Simulation summary

Within HSE06, an yttrium substitutional on germanium neighboring a phosphorus substitutional on germanium in hexagonal GeO2 (remark: the host may rearrange around P_Ge–Y_Ge(-2); at or just beyond a band edge in HSE06) is found to have a transition level above valence band (0/-2) of 5.58 eV and a transition level below conduction band (0/-2) of -0.03 eV.
A zirconium substitutional on lutetium in TlLuTe2 (R-3m) was studied in HSE06, where its transition level above valence band (+1/0) equals 0.23 eV, its transition level below conduction band (+1/0) equals 0.73 eV, its transition level above valence band (0/-1) equals 0.74 eV and its transition level below conduction band (0/-1) equals 0.22 eV.
A tellurium vacancy defect in Bi2TeS2 (R3m) was studied in DD-RSH-CAM (remark: further charges may be stable), where its transition level above valence band (+2/0) equals 0.82 eV and its transition level below conduction band (+2/0) equals 0.26 eV.
Ge on Mo's site in 2H-MoS2 (P63/mmc) was studied in HSE06 (remark: further charges may be stable), where its transition level above valence band (0/-1) equals 0.26 eV, its transition level below conduction band (0/-1) equals 1.07 eV, its transition level above valence band (-1/-2) equals 0.85 eV and its transition level below conduction band (-1/-2) equals 0.48 eV.
A chromium substitutional on germanium in wurtz-stannite Ag2CdGeS4 was studied in DD-RSH-CAM, where its transition level above valence band (0/-1) equals 0.90 eV and its transition level below conduction band (0/-1) equals 1.37 eV.
Within r²SCAN with HSE06 band edges, Sb on Sn's site in ZnSnF6 (R-3) (remark: further charges may be stable) is found to have a transition level above valence band (+1/-1) of 5.05 eV and a transition level below conduction band (+1/-1) of 1.30 eV.
A niobium substitutional on hafnium in Hf2N2S (Immm) was studied in r²SCAN with HSE06 band edges (remark: further charges may be stable), where its transition level above valence band (+1/0) equals 2.21 eV, its transition level below conduction band (+1/0) equals 0.99 eV, its transition level above valence band (0/-1) equals 2.49 eV, its transition level below conduction band (0/-1) equals 0.72 eV, its transition level above valence band (-1/-3) equals 3.04 eV and its transition level below conduction band (-1/-3) equals 0.16 eV.
Within DD-RSH-CAM, a palladium antisite on the rubidium site in Rb2Pd3Se4 (Fddd) is found to have a transition level above valence band (+1/0) of 0.05 eV, a transition level below conduction band (+1/0) of 2.01 eV, a transition level above valence band (0/-1) of 1.07 eV and a transition level below conduction band (0/-1) of 0.99 eV.
Within HSE06, a calcium substitutional on lanthanum neighboring a calcium substitutional on lanthanum in rhombohedral LaAlO3 (R-3c) (remark: the host may rearrange around Ca_La–Ca_La(0)) is found to have a transition level above valence band (0/-2) of 0.63 eV and a transition level below conduction band (0/-2) of 4.83 eV.
Within r²SCAN with HSE06 band edges, interstitial oxygen in Mg2HfO4 (C2/m) (remark: further charges may be stable) is found to have a transition level above valence band (0/-2) of 2.39 eV and a transition level below conduction band (0/-2) of 3.09 eV.
An aluminum substitutional on titanium in Li2Ti6O13 (C2/m) (Wyckoff site 4i, x = 0.23, y = 0, z = 0.77) was studied in r²SCAN with HSE06 band edges (remark: further charges may be stable), where its transition level above valence band (+2/-1) equals 1.26 eV and its transition level below conduction band (+2/-1) equals 3.37 eV.
A vanadium substitutional on tin in MgBeSn2As4 (I-4) (2d position, fractional coordinates 0, 0.5, 0.75) was studied in HSE06, where its transition level above valence band (0/-1) equals 0.05 eV and its transition level below conduction band (0/-1) equals 1.22 eV.
Within HSE06, a fluorine substitutional on sulfur in Cu2CdSnSe2S2 (C2) (remark: further charges may be stable) is found to have a transition level above valence band (+1/-1) of 0.80 eV and a transition level below conduction band (+1/-1) of 0.06 eV.
Within DD-RSH-CAM, a selenium vacancy defect in Sn2TeSe6 (C2/m) (Wyckoff site 4i, x = 0.17, y = 0, z = 0.09) (remark: further charges may be stable) is found to have a transition level above valence band (+2/0) of 0.37 eV and a transition level below conduction band (+2/0) of 0.26 eV.
Interstitial H in 3R-MoSe2 (R3m) was studied in HSE06, where its transition level above valence band (+1/0) equals 1.12 eV and its transition level below conduction band (+1/0) equals 0.29 eV.
Within PBE0, a strontium substitutional on zirconium neighboring a chlorine substitutional on oxygen in monoclinic ZrO2 is found to have a transition level above valence band (+4/+3) of 0.72 eV and a transition level above valence band (-1/-2) of 5.47 eV.
A carbon substitutional on oxygen in AlGeO3 (P-31m) was studied in r²SCAN with HSE06 band edges, where its transition level above valence band (+4/+2) equals 0.13 eV.
Within HSE06, a chromium substitutional on tin in Cu2MgSnSe4 (I-4) is found to have a transition level above valence band (0/-1) of 0.51 eV and a transition level below conduction band (0/-1) of 0.46 eV.
A magnesium substitutional on aluminum in Al2CS (P-4m2) was studied in DD-RSH-CAM, where its transition level above valence band (+1/0) equals 0.54 eV and its transition level below conduction band (+1/0) equals 0.99 eV.
F on Te's site in Cu2MgSiTe3S (Cm) (site 4b at 0.13 0.24 0.74) was studied in DD-RSH-CAM, where its transition level above valence band (+1/-1) equals 1.12 eV and its transition level below conduction band (+1/-1) equals 0.85 eV.
Within HSE06, interstitial boron in cristobalite-type BAsO4 (I-4) (remark: further charges may be stable) is found to have a transition level above valence band (+3/+1) of 1.68 eV, a transition level below conduction band (+3/+1) of 5.18 eV, a transition level above valence band (+1/0) of 4.64 eV, a transition level below conduction band (+1/0) of 2.22 eV, a transition level above valence band (0/-1) of 5.09 eV and a transition level below conduction band (0/-1) of 1.77 eV.
Within DD-RSH-CAM, an antimony vacancy defect in ordered Ga0.75Al0.25Sb (P-43m) is found to have a transition level above valence band (+1/-1) of 0.27 eV, a transition level below conduction band (+1/-1) of 0.83 eV, a transition level above valence band (-1/-3) of 0.78 eV and a transition level below conduction band (-1/-3) of 0.31 eV.
A sulfur substitutional on arsenic in Ti2Ru3As2 (R3m) (Wyck. 3a, frac. coords. 0 0 0.74) was studied in HSE06, where its transition level above valence band (+1/-1) equals 0.72 eV and its transition level below conduction band (+1/-1) equals 0.17 eV.
Within HSE06, F on Se's site in CdGa4As4Se (R3m) is found to have a transition level above valence band (+1/-1) of 0.83 eV and a transition level below conduction band (+1/-1) of 0.28 eV.
Interstitial phosphorus in wurtzite BP (P6_3mc) was studied in HSE06, where its transition level above valence band (+1/0) equals 0.72 eV, its transition level below conduction band (+1/0) equals 0.99 eV, its transition level above valence band (0/-1) equals 0.74 eV and its transition level below conduction band (0/-1) equals 0.97 eV.
Within r²SCAN with HSE06 band edges, interstitial niobium in monoclinic InNbO4 is found to have a transition level above valence band (+5/+4) of 2.88 eV, a transition level below conduction band (+5/+4) of 1.92 eV, a transition level above valence band (+4/+3) of 3.12 eV, a transition level below conduction band (+4/+3) of 1.69 eV, a transition level above valence band (+3/+2) of 3.18 eV and a transition level below conduction band (+3/+2) of 1.63 eV.
A vanadium substitutional on aluminum in Rb2NaAl6F21 (C2) (4c position, (x, y, z) = (0.19, 0.22, 0.31)) was studied in r²SCAN with HSE06 band edges (remark: By its imaginary polar vibration the perfect crystal would distort at 0 K, and these numbers are for the undistorted form), where its transition level above valence band (+2/+1) equals 1.45 eV, its transition level below conduction band (+2/+1) equals 8.11 eV, its transition level above valence band (+1/0) equals 3.84 eV, its transition level below conduction band (+1/0) equals 5.72 eV, its transition level above valence band (0/-1) equals 6.89 eV and its transition level below conduction band (0/-1) equals 2.68 eV.
An oxygen substitutional on phosphorus in AlGeP (P3m1) (Wyckoff position 1c at (2/3, 1/3, 0.41)) was studied in HSE06, where its transition level above valence band (0/-1) equals 0.45 eV and its transition level below conduction band (0/-1) equals 0.84 eV.
Within HSE06, interstitial arsenic in chalcopyrite BeGeAs2 is found to have a transition level above valence band (+1/0) of 0.37 eV, a transition level below conduction band (+1/0) of 0.93 eV, a transition level above valence band (0/-1) of 0.69 eV and a transition level below conduction band (0/-1) of 0.60 eV.
Within HSE06, an iron substitutional on titanium in FeOCl-type TiNBr is found to have a transition level above valence band (-1/-2) of 1.53 eV and a transition level below conduction band (-1/-2) of 0.07 eV.
A bismuth vacancy defect in rhombohedral AgBiSe2 (R-3m) was studied in HSE06, where its transition level above valence band (+1/-3) equals 0.14 eV and its transition level below conduction band (+1/-3) equals 0.59 eV.
Within HSE06, a sulfur antisite on the antimony site in RhSbS3 (Pnma) (remark: further charges may be stable) is found to have a transition level above valence band (+1/-1) of 0.09 eV and a transition level below conduction band (+1/-1) of 1.15 eV.